formula; space group; functional; remark; result
Ge3(PO4)F3; P1, #1; r2SCAN; signs depend on the cell's orientation; "Pockels coefficient r61 0.66 pm/V; Pockels coefficient r41 0.48 pm/V; Pockels coefficient r22 -0.38 pm/V; Pockels coefficient r32 0.14 pm/V; Pockels coefficient r52 -0.07 pm/V; Pockels coefficient r53 0.05 pm/V"
Ga3SiCN3; Pm, #6; r2SCAN; signs depend on the cell's orientation; "Pockels coefficient r33 -0.10 pm/V; Pockels coefficient r13 -0.05 pm/V; Pockels coefficient r31 -0.04 pm/V; Pockels coefficient r51 0.03 pm/V"
Pb2ZrTiO6; P4mm, #99; r2SCAN; signs depend on the cell's orientation; "Pockels coefficient r51 27.9 pm/V; Pockels coefficient r13 7.06 pm/V; Pockels coefficient r33 3.92 pm/V"
GaPSeS3; P1, #1; r2SCAN; signs depend on the cell's orientation; "Pockels coefficient r52 4.14 pm/V; Pockels coefficient r41 3.99 pm/V; Pockels coefficient r63 3.70 pm/V; Pockels coefficient r23 -1.81 pm/V; Pockels coefficient r51 1.62 pm/V; Pockels coefficient r13 1.60 pm/V"
Sr2Si5N8; Pmn2_1, #31; r2SCAN; signs depend on the cell's orientation; "Pockels coefficient r23 0.73 pm/V; Pockels coefficient r13 0.55 pm/V; Pockels coefficient r33 -0.50 pm/V; Pockels coefficient r42 0.30 pm/V; Pockels coefficient r51 -0.08 pm/V"
Cu2MgSiTe4; I-42m, #121; r2SCAN and r2SCAN+rVV10; signs depend on the cell's orientation; "Pockels coefficient r63 5.13 pm/V; Pockels coefficient r41 4.98 pm/V"
BaCu2SnSe4; Ama2, #40; r2SCAN and r2SCAN+rVV10; signs depend on the cell's orientation; "Pockels coefficient r33 -2.25 pm/V; Pockels coefficient r51 1.94 pm/V; Pockels coefficient r23 -1.75 pm/V; Pockels coefficient r42 -1.26 pm/V; Pockels coefficient r13 0.88 pm/V"
NH4Be2(BO3)F2; R3, #146; r2SCAN and r2SCAN+rVV10; signs depend on the cell's orientation; "Pockels coefficient r33 -0.85 pm/V; Pockels coefficient r22 -0.73 pm/V; Pockels coefficient r11 0.66 pm/V; Pockels coefficient r51 -0.41 pm/V; Pockels coefficient r13 0.15 pm/V; Pockels coefficient r41 -0.15 pm/V"
Sn3GeO5; P2_1, #4; r2SCAN; signs depend on the cell's orientation; "Pockels coefficient r12 0.76 pm/V; Pockels coefficient r32 0.06 pm/V"
CdBe4Te5; I-4m2, #119; r2SCAN and r2SCAN+rVV10; signs depend on the cell's orientation; "Pockels coefficient r51 1.33 pm/V; Pockels coefficient r13 0.53 pm/V"
CuZn2AlS4; I-42m, #121; r2SCAN; signs depend on the cell's orientation; "Pockels coefficient r41 1.03 pm/V; Pockels coefficient r63 0.78 pm/V"
KNdSiS4; P2_1, #4; r2SCAN and r2SCAN+rVV10; signs depend on the cell's orientation; "Pockels coefficient r22 -1.17 pm/V; Pockels coefficient r32 1.13 pm/V; Pockels coefficient r12 1.09 pm/V; Pockels coefficient r52 -0.72 pm/V; Pockels coefficient r43 0.43 pm/V; Pockels coefficient r61 0.28 pm/V"
ordered ZnTe0.5S0.5; Cm, #8; r2SCAN; signs depend on the cell's orientation; "Pockels coefficient r33 -1.14 pm/V; Pockels coefficient r13 -0.99 pm/V; Pockels coefficient r62 0.98 pm/V; Pockels coefficient r21 0.97 pm/V"
CaLaGa3S7; P2_1, #4; r2SCAN; signs depend on the cell's orientation; "Pockels coefficient r63 1.58 pm/V; Pockels coefficient r52 0.97 pm/V; Pockels coefficient r32 -0.56 pm/V; Pockels coefficient r43 -0.56 pm/V; Pockels coefficient r12 -0.41 pm/V; Pockels coefficient r22 0.24 pm/V"
KLiSi2O5; P2_1, #4; r2SCAN; signs depend on the cell's orientation; "Pockels coefficient r41 0.15 pm/V; Pockels coefficient r43 0.12 pm/V"
hemimorphite (Zn4Si2O7(OH)2·H2O); -; r2SCAN; signs depend on the cell's orientation; "Pockels coefficient r13 -0.78 pm/V; Pockels coefficient r33 -0.67 pm/V; Pockels coefficient r42 0.52 pm/V; Pockels coefficient r51 -0.49 pm/V; Pockels coefficient r23 0.05 pm/V"